{"compound": "Y2NiPdAs2", "space_group": "Pmc21", "method": "LAK", "remark": "doubtful: it includes the strain energy of another functional's geometry", "formation energy [eV/atom]": -1.09}
{"compound": "Zr2TiNi4Si4", "space_group": "Imm2", "method": "BEEF-vdW", "remark": "doubtful: it includes the strain energy of another functional's geometry", "energy of mixing from Ti3Ni4Si4 and Zr3Ni4Si4 in the Immm structure [meV/atom]": -4.907}
{"compound": "ZrMoN2", "space_group": "Pnma", "method": "DFT (PBEsol)", "formation energy [eV/atom]": -1.31}
{"compound": "Al2In2P3As", "space_group": "P3m1, no. 156", "system": "(11-20) surface plane, 6.1 Å thick film", "method": "CHGNet 0.3.0 (machine-learned potential)", "surface energy [J/m2]": 0.31}